DFT results

We ran GGA-PBEsol on TaW5Cr (space group Fmm2, no. 42) and found that its lowest optical-branch frequency at the BZ center (negative for an imaginary mode) is 53.99 cm⁻¹. We ran PET-OMat-S (machine-learned potential) on CdSn4Se5 (space group R-3m, no. 166) and found that its volume is 27.0 Å³/atom. We ran r2SCAN+SOC on Ir8Li3CuGe4 (space group I4/mmm, no. 139) and found that its average DOS within approximately ±0.4 eV of the Fermi level is 0.314 states/eV per atom. When TaW2Ag (space group Fm-3m, no. 225) is calculated with OFR2 (remark: doubtful), the mean magnitude of the group velocity on the Fermi surface is 2.381 10⁵ m/s.